According to r2SCAN meta-GGA, interstitial O in Zr2Sn [P-62m] has an O–host binding energy for a single guest atom of 4.63 eV, a relaxation volume of one O interstitial of 5.1 Å³ and a change in total magnetic moment of the cell on adding one O atom of 0.00 μ_B.

At the r2SCAN meta-GGA level, an oxygen interstitial defect (O(i)) in Ti2Ge [P-62m] shows an O–host binding energy for a single guest atom of 3.90 eV, a relaxation volume of one O interstitial of 6.9 Å³ and a change in total magnetic moment of the cell on adding one O atom of 0.00 μ_B.